Simulation summary

Within r2SCAN+rVV10, an initially bare amorphous InGaZnO4 slab with 3.4 O/nm² removed and 2 F added in place of each (1.16 nm² slab cell) (remark: a rebuilt layer, which a real surface needn't reach; one patch of a glass that a learned potential made) is found to have a highest occupied state of the slab's upper half relative to the vacuum level of -7.85 eV and a conduction band minimum of the slab's upper half relative to vacuum of -6.01 eV.

Within HSE06-D3(BJ)//r2SCAN+rVV10 with a ωB97M-V cluster correction, the etch step (*O)2(*SiH)SiF + HF(g) + H2O(g) → (*O)(*SiH)SiF2 + *OH + H2O(g) (HF breaking the Si-O back bond, with H2O as the proton's relay; O inserted in two of its back bonds) on Si(100)-(2×1), with one H on each dimer atom (1.18 nm² cell) (remark: not checked against measurements) is found to have a coadsorption energy E_coads of both reactant molecules (negative = bound) of -0.77 eV, an energy of reaction for infinitely separated reactants and products of -0.48 eV, a final-state energy relative to the separated reactants (products still adsorbed) of -0.77 eV and an E_des of the gaseous product of 0.29 eV.